Calculated properties

Compound	Symmetry	Case	Functional	Result
Ba3NiO4	R-3c	-	DFT-r2SCAN	V/N 18 Å3/atom
NiRhP6	C2/m	-	DFT-r2SCAN	formation enthalpy -0.5 eV per atom
Gd8Lu4Al17Si3O45N3	P1	-	an estimate of Ce³⁺'s light (r2SCAN+U ΔSCF and a learned potential's force constants)	estimated Stokes shift for trivalent cerium 0.34 eV; estimated PL linewidth of each Ce(III) doublet component at T = 300 K 255 meV
Sc3C2	C2/m	(100) surface	DFT-r2SCAN	work function Φ 3.4 eV